Simulation summary

## InLiO (P4/mmm), (110) surface, 8.3 Å film
DFT-LDA results
vacuum work function: 4.19 eV

## Ni3IrGe2Si2 (100) surface (I4mm, #107), thickness t = 9.3 Å
GGA-PBE results
vacuum work function: 4.77 eV

## Mo (Im-3m), (111) surface, 6.3 Å film
r²SCAN results
vacuum work function: 3.94 eV
measured: work function 4.36 eV (bcc, single crystal, (111) face)

## TaSe2, Ta-site Sb (SbTa) in a sheet, 25% Sb-doped
GGA-PBEsol results
remark: doubtful
vacuum work function: 5.58 eV

## TaMoSe4 (Cm, #8), two-dimensional crystal, 2 ML
r²SCAN results
vacuum work function: 5.63 eV

## AgCd, (11-20) film, about 8 Å thick, with Zn for the outermost Ag
revPBE results
vacuum work function: 3.46 eV

## Mo2Fe (001) surface (Fmmm, #69), thickness t = 6.4 Å
GGA-PBE results
vacuum work function: 4.97 eV

## HfTaN2 (11-20) surface (P-6m2, #187), thickness t = 9.0 Å
DFT-LDA results
vacuum work function: 4.34 eV

## anti-CdI2-type Ti2O (11-20) surface, thickness t = 8.9 Å
PBE+U results
vacuum work function: 3.17 eV

## YGa2 (11-20) surface (P6/mmm, #191), thickness t = 8.5 Å
GGA-PBE results
vacuum work function: 4.28 eV

## Sb2InP3 (11-20) surface (P-6m2, #187), thickness t = 6.9 Å
r²SCAN+D3(BJ) results
vacuum work function: 4.52 eV

## HfVSe4 (P2/m, #10), two-dimensional crystal, 2 ML
PBE+D3(BJ) results
vacuum work function: 5.37 eV

## YHg (110) surface (Pm-3m, #221), thickness t = 15.6 Å
WC results
vacuum work function: 2.78 eV

## SnMoS2Se2 (Pm), sheet, 1 layer
r²SCAN+rVV10 results
vacuum work function: 5.99 eV

## SrPd2BiP (110) surface (I4mm, #107), thickness t = 8.9 Å
GGA-PBEsol results
remark: doubtful: the cells may differ in a second way, such as a distortion that only some of them made, so their differences needn't come from the stated change
vacuum work function: 3.68 eV

## TaMo3Se8, Bi substituting for Mo (site 2 of 3) in a sheet, 1 in 9
r²SCAN+rVV10 results
vacuum work function: 5.40 eV